DFT results

vdW-DF-cx predicts that yttrium oxytelluride (I4/mmm) (+2% equibiaxial strain in (110)) has a hole effective mass m_h* harmonically averaged over directions of 0.423 m₀, a strain energy of 7.572 meV atom⁻¹ and an average in-plane stress (tensile positive) of 3.309 GPa.